Computed values

YHF2 in P4/mmm; PBEsol; electron effective mass: 1.81 m₀